1. Pb2Hf5ZrO14 (Pm): r2SCAN meta-GGA ΔHf -3.39 eV/atom
2. hcp Mg (P63/mmc), neutral H interstitial, 36-atom cell, from the pure elements: GGA-PBEsol energy of formation 0.02 eV
3. monoclinic Te3SeO8 (Pm, #6): r²SCAN+D3(BJ) electron band mass 0.91 m_0
4. Y5Ge3 (P63/mcm), Bi substituting for Y (8-fold site), 1 in 20: HSE06 hybrid DFT density of states within about 0.4 eV of the Fermi energy 0.430 states/eV per atom
5. tetragonal Ta4WMo (P4/mmm, #123), (110) surface, 9.1 Å film: HSE06 hybrid DFT density of states within about 0.2 eV of the Fermi energy 0.650 states/eV per atom
6. rhombohedral Sc2AsSe (R-3m, #166): OFR2 density of states within about 0.2 eV of the Fermi energy 0.429 states/eV per atom, average Fermi velocity 5.419 10⁵ m/s
7. Zr2SeTe3, antimony dopant on a zirconium site (SbZr) (next to 6 Te) in a sheet, 1 in 12: GGA-PBEsol theoretical electronic gap between occupied and empty levels 0.000 eV
8. AuAg2 (I4/mmm), Cu substituting for Ag, 1 in 18: GGA-PBEsol density of states within about 0.4 eV of the Fermi energy 0.268 states/eV per atom
9. Hf2GaN (R-3m): optB86b-vdW (remark: doubtful: it includes the strain energy of another functional's geometry) ΔHf -1.21 eV/atom
10. pyrite-type ruthenium dioxide, hafnium dopant on a ruthenium site (HfRu), 1 in 8: r²SCAN+SOC density of states within about 0.4 eV of the Fermi energy 0.556 states/eV per atom
11. orthorhombic YbPd2Si (Pnma, #62), (010) surface, 3.4 Å film: HSE06 hybrid DFT work function φ 4.55 eV
12. tetragonal CaRuO4 (I41/amd, #141), osmium dopant on a ruthenium site (OsRu), 1 in 8: MACE-MPA-0 (machine-learned potential) substitutional energy -0.53 eV